Computed values

Formula, Symmetry, Case, Theory, Workfunction [eV]
Sc2MoMn, No. 99, "(110) facet, 6.4 Å slab", HSE06, 3.57